DFT results

reduced-density amorphous InGaZnO₄ (ρ = 5.53 g cm⁻³), Zn atom (bonded to 4 O; 2.47 Å from the defect) at interstitial H (charge -1; as a hydroxyl; nearest metals Ga at 2.4 Å, Zn at 2.5 Å, Ga at 2.7 Å, In at 2.9 Å and Zn at 3.0 Å); r2SCAN (remark: not checked against measurements; a learned potential made the glass; metals trap two of the electrons, and in HSE06 such forms are almost never as stable as charge +1; includes a lasting rearrangement of the glass; without the cell's charged background, about 0.2 eV higher per unit of positive charge; with the core hole its sign may differ); initial-state ΔBE(Zn 1s) vs. the Zn mean in the defect-free film: -0.42 eV; Zn 1s BE shift (initial state only, same atom, defective minus pristine): -0.37 eV
amorphous HfO₂ bearing 6.7 fluorine atoms per square nanometer, N atom (bonded to 2 C, and to Hf of the surface) of intact adsorbed pyridine, θ = 0.84 nm⁻²; PBEsol ΔSCF on r2SCAN+rVV10 geometries (remark: its lab check passed, but had no case like this; one small patch, and a learned potential made the glass; the surface is metastable, as it has a lower form); N 1s core-electron binding energy (CEBE) from the adsorbate-free substrate's vacuum level on a scale anchored to one measured line: 405.45 eV
the gas-phase dissociative electron attachment e⁻ + SnHEt2 → SnHEt + C2H5⁻; r2SCAN-D4//ωB97X-D3(BJ) (remark: not checked against measurements); thermochemical threshold at 0 K: 1.92 eV
monoclinic zirconium(IV) oxide in P2₁/c, #14, complex formed by F incorporated on the O sublattice and the H interstitial, charge +1, spin 1/2, on the O site with 3 Zr at a mean 2.09 Å, about C1 symmetry, nucleus: Zr with 7 O at 2.07 to 2.31 Å, 3.31 Å from the atom with the most spin; PBEsol on HSE06 geometries (remark: hardly checked against measurements for such a metal; this charge is never the stable one; the orbital term is left out, and may be large; the isotropic part lacks core polarization); b(⁹¹Zr) (axial hf coupling, A∥ = a + 2b): -2.18 MHz
gas-phase reaction Mo(OtBu)6 + H2O → Mo(OH)(OtBu)5 + tBuOH; ωB97M(2)//PBE0-D3(BJ) (remark: not checked against measurements); enthalpy of reaction at 298 K: -0.1 kJ mol⁻¹
gas-phase dissociative electron attachment e⁻ + Nb(NMe2)5 → Nb(NMe2)4 + NMe2⁻; ωB97M-V//ωB97X-D3(BJ) (remark: not checked against measurements); thermochemical threshold at 0 K: 1.60 eV
monolayer MoS₂ with 2.9 × 10¹⁴ cm⁻² of adsorbed chlorine, surface area of 1.40 nm² per cell; r2SCAN+rVV10 (remark: a rebuilt layer, which a real surface needn't reach; this coverage is unstable against its neighbours, or a lower structure was missed); number of broken back bonds per cell: 6
RuO(C₂H₅)F₃* dissociation to RuO(C₂H₄)F₃* + H* at the (0001) surface of ruthenium; harmonic transition-state theory on RPBE//rev-vdW-DF2; decadic logarithm of the forward rate coefficient in s⁻¹ at 200 °C: 3.2; decadic logarithm of the forward rate coefficient in s⁻¹ at 300 °C: 4.8; decadic logarithm of the forward rate coefficient in s⁻¹ at 400 °C: 6.0; log10(k_rev/s⁻¹) at 300 °C, per site at unit coverages: 4.9
boron nitride in F-43m, #216, slip by 1/2[1-10] on the (111) plane, shuffle plane, 3% compression along the slip-plane normal, work done against that constant stress included; r2SCAN (remark: not checked against measurements); γus (normal relaxation only): 8341 mJ/m²; u_max/u_slip on the γ-line, with relaxation only perpendicular to the slip plane: 0.5; τ_max (relaxed only along the normal): 106.36 GPa
(10-10) surface of fluorinated wurtzite-type ZnO, 11.9 F atoms/nm², reaction Zn(N2H4)* + 2 F* → Zn vacancy + ZnF2(N2H4)(g) at a top Zn atom (originally bonded to 4 F and 1 O), surface area of 1.34 nm² per cell; ωB97M-V//r2SCAN+rVV10 (remark: not checked against measurements; the surface is metastable, as it has a lower form); E_des(etch product): 3.10 eV
2H-aluminium nitride, Gd incorporated on the Al sublattice; HSE06 (remark: the host's gap may be too narrow; 4f levels left out); (1+/0) CTL above the VBM: 0.23 eV; donor ionization energy (1+/0): 5.36 eV
Ti_Mo defect 2.4 Å beneath the Si-terminated (110) surface of Mo₃Si; rev-vdW-DF2 (remark: this method missed its lab check on pure metals); E_sub (Ti replacing Mo, solid Ti and Mo as references): -0.68 eV; E_seg (vs. equivalent site 4.1 Å deep, negative when this site is preferred): 0.17 eV
SiF₃N(CH₃)₂ on the Mo/Si-terminated (110) surface of tetragonal MoSi₂; RPBE//rev-vdW-DF2 (remark: the same calculation in rev-vdW-DF2 missed its lab check); E_ads (negative if bound): 0.40 eV; ΔEf (references: CH₄(g), NH₃(g), SiH₄(g), HF(g), H₂(g)): -1.24 eV
amorphous TiO2, one H2O molecule, at one cell's lowest site, centred 2.31 Å from the nearest atom of the undisturbed glass, closest contact H to O 1.58 Å, at rest; r2SCAN+rVV10 (remark: a learned potential made the glass; for the intact gas, which may also react with the glass); highest harmonic frequency of the guest (host atoms fixed): 3620 cm^-1; 2nd highest harmonic vibrational wavenumber of the guest in the rigid glass: 3030 cm^-1; 3rd highest harmonic normal-mode frequency of the gas species with the glass network fixed: 1590 cm^-1; guest harm. vib. freq. (4th highest, glass fixed): 860 cm^-1; guest harm. vib. freq. (5th highest, glass fixed): 670 cm^-1; guest harm. vib. freq. (6th highest, glass fixed): 560 cm^-1
diamond (carbon), substitutional Mo dopant, total spin moment of 0 μB in the +2 charge state and 1 μB in the +1 charge state; DD-r2SCAN; (2+/1+) CTL above the VBM: 0.14 eV; (2+/1+) CTL below the CBM: 5.44 eV
Sc-doped wurtzite AlN with Sc on 16.7% of cation sites, film orientation (0001), +1% biaxial strain, Al₄₀Sc₈N₄₈ simulation cell, one quasi-random structure; PBEsol (remark: not checked against measurements); longitudinal bulk acoustic wave velocity along the c axis, open circuit: 9.31 km s⁻¹
SOCl₂ on a Si(100)-(2×1) slab whose dimers each hold one OH and one H, with all OH on the same side of the row, coverage 0.85 per nm², reacted: split into SCl2 (unbound) and O (on Si), 1 S-O bond opened; rev-vdW-DF2//r2SCAN+rVV10 (remark: not checked against measurements; other products may be lower); reactive adsorption energy relative to the gas-phase molecule (negative = exothermic): -2.53 eV
β-Si3N4(0001) with 6.0 NH2 and 6.0 NH per nm², surface N atom (bonded to H and Si, and to Si of the adsorbate; donating an H bond to N; level with the adsorbate-free surface's top heavy atom) beside the adsorbed product of the step N-H* + SiH2(NHtBu)2 → N-SiH2(NHtBu)* + tBuNH2, coverage 0.67 per nm²; HSE06 ΔSCF on r2SCAN+rVV10 geometries (remark: its lab check passed, but had no case like this; the product may have lower forms); N 1s core-electron binding energy (CEBE) from the adsorbate-free substrate's vacuum level on a scale anchored to one measured line: 401.40 eV; N 1s binding energy shift relative to the substrate peak: 0.97 eV
α-AlF3(01-12) with one added AlF3 unit, reaction Al* + 3 F* + 3 HI(g) → AlI3(g) + 3 HF(g) at the added Al atom (originally bonded to 5 F), 1.92 nm² cell; HSE06-D3(BJ)//r2SCAN+rVV10 (remark: r2SCAN+rVV10 missed its lab check on which materials etch); ΔE_overall per atom removed: 3.75 eV
Ru on the Al site at the coincidence interface between RuAl(110) and Ta-terminated TaN(0001) in the WC structure, 1.51 nm² per antisite atom, 6:10 surface unit cells, rotation angle 24.7°, misfit strains of 1.6% and -0.5% taken up by TaN; r2SCAN (remark: this method missed its lab check; an idealized interface, with no sites tried inside the TaN; the host has moments that may be an artifact; may not be fully relaxed; the conductor would break within itself first); Rice–Wang strengthening energy per antisite atom on the TaN fracture surface (positive if strengthening, negative if embrittling): 1.55 eV; areal change in work of separation, antisite atom on the TaN fracture surface: 0.16 J m-2
HfSi(210) surface reaction NH₃* → NH₂* + H* (Si-terminated slab, cell edges b < c < a); RPBE//rev-vdW-DF2 (remark: not checked against measurements); reaction energy relative to isolated adsorbed species, without coadsorbate interactions: 0.52 eV
pristine W(110), Cl atom (in Cl2Mo; bonded to Mo, and to W of the surface; one of 2 alike) of reacted MoOCl4 (split into Cl2Mo (on W), O (on W) and 2 × Cl (on W)), θ = 0.88 nm⁻²; RPBE ΔSCF on r2SCAN+rVV10 geometries (remark: its lab check passed, but had no case like this; other products may be lower); binding energy Eb of the chlorine 2p3/2 level with respect to the Fermi energy after calibration to one experimental line: 199.00 eV
interstitial H in amorphous In-Ga-Sn-Zn oxide (In:Ga:Sn:Zn = 2:1:1:2), q = -1, hydroxyl site: O coordinated by In (2.22 Å), In (2.27 Å), In (2.34 Å), next O 2.06 Å away from H; r2SCAN (remark: a learned potential made the glass; this method's wavenumbers just missed their lab check); harmonic vibrational frequency of the O-H stretch: 3480 cm^-1; oxygen–hydrogen bond length: 0.978 Å; Bader net charge on hydrogen: 0.59 e
non-crystalline RuO₂ skin on Ru(0001) carrying 3.8 OH groups per nm² (native oxide of ruthenium, modelled), reaction pyridine → C5H5N* (in which its C bonds to the surface's O), A = 1.57 nm² per cell; r2SCAN+rVV10 (remark: this method missed its lab check on barriers; a higher saddle may lie on the way; includes a rearrangement of the surface; one patch of a glass that a learned potential made); reaction barrier from the adsorbed state: 2.22 eV